Formula  Case  Theory  Remark  Result
C2* → 2 C* on the Ru(0001) surface  -  harmonic transition-state theory on optB88-vdW//rev-vdW-DF2  the same calculation in rev-vdW-DF2 missed its lab check on barriers  log₁₀ of the forward rate constant k_f (s⁻¹) at 200 °C 1.0; log₁₀ of the forward rate constant k_f (s⁻¹) at 300 °C 3.1; log₁₀ of the forward rate constant k_f (s⁻¹) at 400 °C 4.6; log10(k_rev/s⁻¹) at 300 °C, per site at unit coverages -3.3
cleavage of hydrogen from surface-bound C₂H₂, with CHC and H both staying adsorbed, on C54-TiSi₂(111) terminated by silicon  -  harmonic transition-state theory on optB88-vdW//rev-vdW-DF2  the same calculation in rev-vdW-DF2 missed its lab check on barriers  log₁₀ of the forward rate constant k_f (s⁻¹) at 200 °C -4.2; log₁₀ of the forward rate constant k_f (s⁻¹) at 300 °C -1.1; log₁₀ of the forward rate constant k_f (s⁻¹) at 400 °C 1.0; log10(k_rev/s⁻¹) at 300 °C, per site at unit coverages 3.8; log10 of the reactive sticking probability at 300 °C 0.0
the reaction Mo(cyclo[CCHCHCHCHCH])* → Mo* + cyclo[CCHCHCHCHCH]* on Mo(321)  -  harmonic transition-state theory on optB88-vdW//rev-vdW-DF2  the same calculation in rev-vdW-DF2 missed its lab check on barriers; the barrier may be far too high, as the path may not begin at the reactant's lowest pose  log₁₀ of the forward rate constant k_f (s⁻¹) at 200 °C -1.9; log₁₀ of the forward rate constant k_f (s⁻¹) at 300 °C 0.6; log₁₀ of the forward rate constant k_f (s⁻¹) at 400 °C 2.4; log10(k_rev/s⁻¹) at 300 °C, per site at unit coverages 3.2
elementary step (CH₃)₃CNH₂* + * → CH₃C(CH₂)(CH₃)NH₂* + H* on Rh(111)  -  harmonic transition-state theory on RPBE//rev-vdW-DF2  -  log₁₀ of the forward rate constant k_f (s⁻¹) at 200 °C 4.0; log₁₀ of the forward rate constant k_f (s⁻¹) at 300 °C 5.5; log₁₀ of the forward rate constant k_f (s⁻¹) at 400 °C 6.5; log10(k_rev/s⁻¹) at 300 °C, per site at unit coverages 7.6; log10 of the reactive sticking probability at 300 °C -9.4
Al(Me-amd)(CH₃)(a) → Al(CH₃)(a) + Me-amd(a) over IrAl(110) with Al/Ir termination  Me-amd: N,N'-dimethylacetamidinate  harmonic transition-state theory on r2SCAN+rVV10//rev-vdW-DF2  the same calculation in rev-vdW-DF2 missed its lab check on barriers; the saddle has no imaginary mode on a rigid slab  log₁₀ of the forward rate constant k_f (s⁻¹) at 200 °C 10.1; log₁₀ of the forward rate constant k_f (s⁻¹) at 300 °C 10.2; log₁₀ of the forward rate constant k_f (s⁻¹) at 400 °C 10.4; log10(k_rev/s⁻¹) at 300 °C, per site at unit coverages 8.8
H transfer from adsorbed CH₃CH₂CH₂CH₃ to the Mo/Si-terminated tetragonal MoSi₂(110) surface to give CH₃CH₂CH₂CH₂* and H*  -  harmonic transition-state theory on rev-vdW-DF2  this method missed its lab check on barriers  log₁₀ of the forward rate constant k_f (s⁻¹) at 200 °C 2.8; log₁₀ of the forward rate constant k_f (s⁻¹) at 300 °C 4.5; log₁₀ of the forward rate constant k_f (s⁻¹) at 400 °C 5.7; log10(k_rev/s⁻¹) at 300 °C, per site at unit coverages 6.5; log10 of the reactive sticking probability at 300 °C -6.9
elementary step CF₃C(O)O* + * → CF₂C(O)O* + F* on Ir(111)  -  harmonic transition-state theory on optB88-vdW//rev-vdW-DF2  the same calculation in rev-vdW-DF2 missed its lab check on barriers; the barrier may be too low, as DFT didn't follow the whole path  log₁₀ of the forward rate constant k_f (s⁻¹) at 200 °C -1.5; log₁₀ of the forward rate constant k_f (s⁻¹) at 300 °C 1.0; log₁₀ of the forward rate constant k_f (s⁻¹) at 400 °C 2.8; log10(k_rev/s⁻¹) at 300 °C, per site at unit coverages 4.4
reaction Al(C2H5)2(EtCp)* → Al(C2H5)2* + (EtCp)* on Al/Co-terminated CoAl(110)  -  harmonic transition-state theory on RPBE//rev-vdW-DF2  may include the slab's own magnetism  log₁₀ of the forward rate constant k_f (s⁻¹) at 200 °C 12.7; log₁₀ of the forward rate constant k_f (s⁻¹) at 300 °C 13.0; log₁₀ of the forward rate constant k_f (s⁻¹) at 400 °C 13.1; log10(k_rev/s⁻¹) at 300 °C, per site at unit coverages 8.5; log10 of the reactive sticking probability at 300 °C -3.3
Al(CH₃CH(CH₂)CH₃)F₂* → AlF₂* + CH₃CH(CH₂)CH₃* on the Al-terminated γ-TiAl(110) surface  -  harmonic transition-state theory on r2SCAN+rVV10//rev-vdW-DF2  the same calculation in rev-vdW-DF2 missed its lab check on barriers; the slab's lower magnetic state isn't used  log₁₀ of the forward rate constant k_f (s⁻¹) at 200 °C 6.4; log₁₀ of the forward rate constant k_f (s⁻¹) at 300 °C 7.5; log₁₀ of the forward rate constant k_f (s⁻¹) at 400 °C 8.3; log10(k_rev/s⁻¹) at 300 °C, per site at unit coverages 12.6; log10 of the reactive sticking probability at 300 °C 0.0